Computed values

Compound; Space group; Functional; Remark; Most imaginary phonon frequency [cm-1]; Highest phonon frequency [cm-1]; Highest longitudinal phonon frequency at gamma [cm-1]
NaLiCO3; P-6; r²SCAN; has imaginary modes; -43; 1592; 1592